Simulation summary

We ran one-shot HSE06 on r2SCAN+rVV10 orbitals and geometries on a free-standing (111) film of 2 cation layers cut from polar orthorhombic (Pca21) ZrO2 (polar axis c, with 1 × (OH⁻ added on the positive face and H⁺ added on the negative face) per 46 Å² cell) (remark: not checked against measurements; sensitive to the arrangement of H) and found that its ionisation energy change ΔIE from the bare film (bulk band-edge reference, two-face average) is -0.52 eV.
When a neutral Sn atom on C's site in H-covered diamond(111) (0.88 nm² supercell) is calculated with HSE06-D3(BJ)//r2SCAN+rVV10 (remark: includes a rearrangement of the surface; its k-points omit Γ, so the gap may be too wide), the computed gap of the thin slab with its surface states (with Sn in the top atomic layer) is 3.01 eV, the highest occupied level of the slab (with Sn in the top atomic layer, relative to vacuum) is -3.67 eV, the lowest unoccupied level of the slab (with Sn in the top atomic layer, relative to vacuum) is -0.66 eV, the computed gap of the thin slab with its surface states (with Sn in the second atomic layer) is 3.28 eV, the highest occupied level of the slab (with Sn in the second atomic layer, relative to vacuum) is -3.86 eV and the lowest unoccupied level of the slab (with Sn in the second atomic layer, relative to vacuum) is -0.58 eV.
We ran r2SCAN+rVV10 on a C atom (bonded to 2 H, C and S) of intact adsorbed BuSH on bare (111)-oriented iridium surface (adsorption density 0.98 nm⁻²) and found that its shortest C–H bond is 1.09 Å, its longest C-H bond distance is 1.10 Å, its interatomic distance between bonded C atoms is 1.51 Å, its C–S bond length is 1.84 Å and its z coordinate relative to the highest non-hydrogen atom of the slab without adsorbate is 3.2 Å.
We ran PBEsol + defect scattering theory on Niᵢ in nickel monosilicide [#62] (remark: not checked against measurements) and found that its direction-averaged residual resistivity per atomic percent in the dilute limit is 3.69 μΩ cm per at.%.
We ran B2GP-PLYP-D3(BJ)//ωB97X-D3(BJ) on the gas-phase dissociative ionization e⁻ + PhNMe2 → Ph⁺ + NMe2 + 2 e⁻ (parent molecule: N,N-dimethylaniline) (remark: this method's mean absolute error is over its lab check's limit) and found that its thermochemical threshold at 0 K is 12.16 eV.
When gaseous ZnCp2⁻ (doublet, rearranged, anion of: bis(cyclopentadienyl)zinc) is calculated with ωB97X-D3(BJ), the Hirshfeld charge q(Zn) is 0.25 e and the Hirshfeld spin population on the Zn atom is 0.68.
We ran ωB97M-V//r2SCAN+rVV10 on SiMe3(NMe2) adsorbed on β-Si3N4(0001) with 6.0 NH2 and 6.0 NH per nm² (molecularly adsorbed at 0.67 per nm²) (remark: not checked against measurements) and found that its E_ads (negative for stable adsorption) is -0.57 eV.
When a Ga atom (bonded to 4 O at 1.83 to 1.88 Å) in amorphous phase of In-Ga-Zn-O with 1:3:6 cation stoichiometry (no defects, quench #3) is calculated with DFT (r2SCAN) (remark: such values missed their lab check; a learned potential made the glass), the ⁷¹Ga quadrupole coupling constant (C_Q) is 9.1 MHz and the quadrupolar asymmetry parameter ηQ is 0.79.
When the aqueous cleavage of the Si-C bond of Si(OH)2-CH2 in the ring Si(OH)2CH2(SiH2CH2)2 (a cluster model of SiC or SiCO) by F⁻ (extra explicit waters: 3, etchant: 1 M, mechanism: associative) is calculated with ωB97M-V/SMD//B3LYP-D4 (remark: this method missed its lab check; the change with temperature is unreliable), the Gibbs free energy barrier at 80 °C (largest rise from the reactants or any preceding minimum) is 156.5 kJ mol⁻¹ and the log10 of the reaction rate per bond in 1/s from the Eyring equation at 80 °C with 1 M etchant is -10.3.
When Ga substituting for Ge at the I3-type (T2) stacking fault on the (0001) plane of germanium [#194] (in the q = -1 charge state) is calculated with PBEsol on rescaled r2SCAN geometries (VASP) (remark: not checked against measurements), the ΔE_seg (site adjacent to the fault plane, nearest position, negative = segregation favored) is -0.009 eV and the segregation energy at the lowest-energy site near the fault (negative = bound) is -0.011 eV.
We ran r2SCAN-D4//ωB97X-D3(BJ) on the gas-phase dissociative ionization e⁻ + SnH(NMe2)2 → SnH(NMe2)⁺ + NMe2 + 2 e⁻ (remark: not checked against measurements) and found that its thermochemical threshold at 0 K is 8.60 eV.
We ran r2SCAN-D4//ωB97X-D3(BJ) on the gas-phase dissociation TaCpCl4 → TaCpCl3 + Cl (remark: not checked against measurements) and found that its BDE(0 K) is 3.40 eV.
We ran scalar-relativistic r2SCAN on the iron–iodine neutral-atom pair in isolation (state: lowest found, ratio: interaction energy / unscreened nuclear repulsion energy) (remark: not checked against measurements) and found that its screening function at r = 2.2 Å is -0.000284.
We ran r2SCAN ΔSCF on r2SCAN+rVV10 geometries on an O atom (bonded to H and C, and to Si of the surface) of intact adsorbed EtOH on pristine p(2×2)-reconstructed Si(100) with buckled dimers (adsorption density 0.85 nm⁻²) (remark: not checked against measurements) and found that its core-level O 1s binding-energy shift (relative to O bonded to H and C in gaseous EtOH) is 1.12 eV, its initial-state part of the O 1s shift (relative to O bonded to H and C in gaseous EtOH) is 3.95 eV and its final-state (screening) part of the O 1s shift (relative to O bonded to H and C in gaseous EtOH) is -2.83 eV.
When the gas-phase dissociation Si(NMe2)3(NEtMe)⁺ → Si(NMe2)2(NEtMe)⁺ + NMe2 is calculated with ωB97M-V//ωB97X-D3(BJ) (remark: not checked against measurements), the ΔE of dissociation at 0 K is 1.82 eV.
We ran a collision-limit estimate on ωB97M(2)//PBE0-D3(BJ) with Lindemann falloff on the gas-phase reaction SiCl2(CH3)2 → SiCl2(CH2)(CH3) + H (remark: not checked against measurements) and found that its decadic logarithm of the maximum rate coefficient in s⁻¹ at 300 °C in 100 Pa of N₂ is -21.6.
When hexafluorobutadiene adsorbed on a free monolayer of h-BN (coverage 0.74 per nm², intact) is calculated with RPBE-D3//r2SCAN+rVV10 (remark: not checked against measurements), the E_ads (negative for stable adsorption) is -0.28 eV.
We ran RPBE//rev-vdW-DF2 on MoO(NH₂)Cl* → MoO(NH₂)* + Cl* on the Mo/N-terminated β-Mo₂N(001) surface and found that its energy barrier for the surface reaction from the adsorbed initial state is 0.05 eV.
When the surface reaction CH₃NH₂_ads → CH₃NH_ads + H_ads on single-crystal W(110) is calculated with rev-vdW-DF2 (remark: not checked against measurements), the reaction energy relative to isolated adsorbed species, without coadsorbate interactions is -0.83 eV.
When LuPdIn [P-62m] is calculated with PBEsol + Boltzmann transport (remark: the same calculation in r2SCAN missed its lab check), the ρph along the a axis at 373 K is 72.0 uOhm cm, the phonon-limited electrical resistivity along c at 373 K is 30.6 uOhm cm and the ρph,avg at 373 K (average over directions) is 49.6 uOhm cm.
We ran rev-vdW-DF2 on ζ-Fe2N-type tungsten hemicarbide (remark: not checked against measurements) and found that its enthalpy of formation at 298 K (harmonic approximation) is -0.082 eV/atom.
We ran HISS on N on O's site in amorphous In-Ga-Zn oxide (In:Ga:Zn = 1:1:2) (at an O site originally bonded to Ga at 1.86 Å, Ga at 1.88 Å, Zn at 1.99 Å) (remark: a learned potential made the glass; not checked against measurements, and a related check on crystals missed; one site in one model) and found that its O vacancy filling energy relative to ½N₂ (q = 0 empty, q = -1 filled, EF at the CBM, negative if exothermic) is -0.44 eV and its O vacancy filling energy relative to ½N₂ (q = +2 empty, q = -1 filled, EF at the CBM, negative if exothermic) is -1.94 eV.
We ran rev-vdW-DF2 on RuO₃(OH)/Ru(101̄5) and found that its shortest adsorbate-surface Ru-Ru bond length is 2.67 Å, its shortest interfacial O–Ru bond, adsorbate O to surface Ru is 1.85 Å, its longest Ru-O bond length in the adsorbate is 2.15 Å and its O–H bond length in the adsorbate is 0.98 Å.
We ran HSE06 (partly with r2SCAN force constants) + T-matrix and Boltzmann transport on W_In in IGZO [#160] (ordered structure, +3 charge state, defect concentration 1×10²⁰ cm⁻³, electron-phonon scattering neglected) (remark: the same calculation in r2SCAN missed its lab check on dopants that give free carriers; the defect's scattering is probably a little low; the change in the bonds probably reaches beyond the atoms calculated; the real, disordered material conducts heat much less well) and found that its phonon thermal conductivity normal to the c-axis at 300 K is 17.2 W/(m K) and its lattice thermal conductivity along the c axis at 300 K is 13.2 W/(m K).
We ran PBEsol on rescaled r2SCAN geometries on the substitutional Al-Al pair on Rh sites in metallic rhodium [#225] (108-atom host supercell) (remark: the same calculation in r2SCAN missed its lab check on indium's pairs in Cu and Ag) and found that its E_bind for the most energetically favourable geometry found (positive if bound) is -0.022 eV.
When Na_Al in w-aluminium nitride is calculated with DFT (r2SCAN), the QTAIM charge of the Na atom with the defect in the -2 charge state is 0.81 e.
When a (112̄0)-cut slab of B4 (wurtzite, P63mc) GaN with 10 cationic layers and vacuum on both sides (without adsorbed species) is calculated with r2SCAN+rVV10 (remark: not checked against measurements), the relative polar displacement (film center/bulk, along P_bulk) is 100 %, the in-plane polar displacement of cations relative to anions at the film centre (magnitude) is 0.639 Å and the magnitude of the out-of-plane cation–anion polar displacement at the film center is 0.000 Å.
We ran r2SCAN+rVV10 on Mg and Si co-doped wurtzite Al₀.₆₇Sc₀.₃₃N (8.33% and 8.33% of cation sites, respectively) (fully relaxed Al₂₄Sc₁₆Si₄Mg₄N₄₈ supercell, one special quasi-random structure) and found that its average Born effective charge of Al perpendicular to the c axis is 2.65 e, its mean Born dynamical charge of Al along [0001] or [001] (c axis) is 2.76 e, its average Born effective charge of Sc perpendicular to the c axis is 2.98 e, its mean Born dynamical charge of Sc along [0001] or [001] (c axis) is 3.25 e, its average Born effective charge of Si perpendicular to the c axis is 3.21 e and its mean Born dynamical charge of Si along [0001] or [001] (c axis) is 3.38 e.
We ran optB88-vdW//rev-vdW-DF2 on NH₂/C54-TiSi₂(131) (Si/Ti-terminated, axis convention a < b < c) (remark: the same calculation in rev-vdW-DF2 missed its lab check) and found that its formation energy with NH₃(g) and H₂(g) as reference states is -1.15 eV.
When Al(C₂H₅)₃Cl* + RuCl₃* → Al(C₂H₅)₂Cl* + Ru(C₂H₅)Cl₃* on RuAl(100) (Al termination) is calculated with RPBE//rev-vdW-DF2 (remark: this method puts whole depositions too far uphill; a pose with a barely broken bond is lower; a bond is so stretched that an adsorbate may be little more than its pieces), the reaction energy relative to isolated adsorbed species, without coadsorbate interactions is -0.42 eV.
When dissociative electron attachment to gas-phase SbH₂Cl yielding Cl⁻ and SbH₂ is calculated with PBE0-D3(BJ)//ωB97X-D3(BJ) (remark: not checked against measurements), the thermochemical threshold at 0 K is -0.31 eV.
When Ni₃Sn intermetallic [#59] (upper face (111), I along [101̄], single grain, diffuse surfaces (p = 0), lattice parameters with a less than b) is calculated with r2SCAN + a Boltzmann size-effect model (remark: not checked against measurements; its bulk resistivity comes from a calculation that missed its lab check), the 295 K resistivity of a 5 nm-thick film is 16.3 uOhm cm, the 295 K resistivity of a 10 nm-thick film is 12.0 uOhm cm and the 295 K resistivity of a 20 nm-thick film is 9.60 uOhm cm.